Simulation summary

Q: What does DFT (r2SCAN) give for Al4ZnTi2Mg (#47) (spin-orbit: if heavy)?
A: The resistivity at 300 K of a square wire 8 nm wide in r2SCAN, with any correction for spin-orbit coupling is 22.1 μΩ cm.

Task: estimate the DFT (r2SCAN) result for AlSc2N (#194) (spin-orbit: if heavy).
Answer: resistivity at 300 K of a square wire 8 nm wide in r2SCAN, with any correction for spin-orbit coupling 35.7 μΩ cm

Q: What does DFT (r2SCAN) give for V5SiC2 (#140)?
A: The resistivity at 300 K of a square wire 8 nm wide in r2SCAN, with any correction for spin-orbit coupling is 33.6 μΩ cm, the Drude lifetime of the electrons at 300 K in r2SCAN, with any correction for spin-orbit coupling is 16.3 fs, the phonon-limited resistivity at 77 K by Ziman's formula in r2SCAN, with any correction for spin-orbit coupling is 1.24 μΩ cm, the plasma energy in r2SCAN, with any correction for spin-orbit coupling is 3.40 eV, the rise of the phonon-limited resistivity with temperature at 300 K in r2SCAN, with any correction for spin-orbit coupling is 0.461 % per K and the ratio of the highest to the lowest resistivity by direction in r2SCAN, with any correction for spin-orbit coupling is 1.45.

Task: estimate the DFT (r2SCAN) result for YB2C2 (#140) (spin-orbit: if heavy).
Answer: resistivity at 300 K of a square wire 8 nm wide in r2SCAN, with any correction for spin-orbit coupling 33.7 μΩ cm